First-principles data

With r2SCAN+rVV10//rev-vdW-DF2, we obtain for CH$_{3}$N(CH$_{2}$)CH$_{3}$_ads → CH$_{3}$N(CH$_{2}$)CH$_{2}$_ads + H_ads on aluminum-terminated Ni$_{2}$Al$_{3}$(10$\bar{1}$1) (remark: the same calculation in rev-vdW-DF2 missed its lab check) an activation barrier from the adsorbed reactant of 1.44 eV.